pair of bare Cu(111) and, as its reference, amorphous SiO2 with 4.1 OH/nm², initial uptake of bis(ethylbenzene)molybdenum with no inhibitor, precursor pressure of 10 Pa by transition-state theory on r2SCAN+rVV10 (no better than guessing on published processes) (remark: this method missed its lab check on sticking probabilities; first steps on ideal surfaces, not a film's selectivity; one patch of a glass that a learned potential made; the limits are for a further step that takes 1 s or no time; the slab has a lower form; this approach missed its lab check on selectivity; uptake on Cu(111) is rough; uptake on SiO2 is rough) => minimum log10 ratio of the uptake rate on Cu(111) to that on SiO2 at 150 °C 5.9, minimum log10 ratio of the uptake rate on Cu(111) to that on SiO2 at 250 °C 2.5, minimum log10 ratio of the uptake rate on Cu(111) to that on SiO2 at 350 °C 1.7, upper bound for the uptake rate on Cu(111) relative to that on SiO2, as log10, at 150 °C 7.4, upper bound for the uptake rate on Cu(111) relative to that on SiO2, as log10, at 250 °C 9.7, upper bound for the uptake rate on Cu(111) relative to that on SiO2, as log10, at 350 °C 7.1